Computed values

| Crystal | Symmetry | Method | E_form [eV atom⁻¹] | lab value |
|---|---|---|---|---|
| GeMg₁₂Se₁₆Zn₃ | I4̄3m | HSEsol | -1.19 | - |
| ZrW3Zn | P4/nmm | DFT-r2SCAN | -0.09 | - |
| CdLiS₃Sc | R3̄m | r²SCAN+rVV10 | -1.38 | - |
| LuScSb2 | P-3m1 | r²SCAN+rVV10 | -1.15 | - |
| HgSSeZn | R3m | DFT-r2SCAN | -0.52 | - |
| Al₄As₈GeHg₂Si | Pm | r²SCAN+rVV10 | -0.30 | - |
| CdAs2 | I4122 | r²SCAN+rVV10 | -0.13 | formation enthalpy = -4.2 kcal/mol (298 K) |
| GaN₂₄Ti₁₂Zn₁₀ | P1 | DFT-r2SCAN | -1.02 | - |
| B₂MgO₅Rb₂ | C2 | DFT-r2SCAN | -2.51 | - |
| cobalt diboride (CoB₂) | P2₁/m | DFT-r2SCAN | -0.05 | - |
| AcGaN₃Y | C2/c | r²SCAN+rVV10 | -1.31 | - |
| K2ZnSnO3 | P213 | DFT-r2SCAN | -1.52 | - |
| Li15Hf8N16 | P3m1 | DFT-r2SCAN | -1.33 | - |
| Ag₂AlHf₄N₂ | P6₃/mmc | DFT-r2SCAN | -0.92 | - |
| Ni9Pd2B10 | C2/m | DFT-PBEsol | -0.28 | - |
| GeNdO₈TaTh | C2 | DFT-r2SCAN | -3.25 | - |
| AuKNa₂O₂ | C2/c | DFT-r2SCAN | -1.18 | - |
| NaPSn | R3m | r²SCAN+rVV10 | -0.38 | - |
| Cs₄F₉NaO₃SnW | P3m1 | DFT-r2SCAN | -2.87 | - |
| SrCa3Y2Hf8Cu3Te6 | I4/mmm | DFT-r2SCAN | -0.97 | - |
| Cr₄Nb₉S₁₆ | C2 | DFT-r2SCAN | -1.16 | - |
| As₂Ca₂SZn₂ | R3̄m | r²SCAN+rVV10 | -1.28 | - |
| Ge₇N₃₂RuSr₃₂ | C2 | r²SCANh | -0.72 | - |
| Al₂Ge₃Se₂ | R3̄m | r²SCAN+rVV10 | -0.49 | - |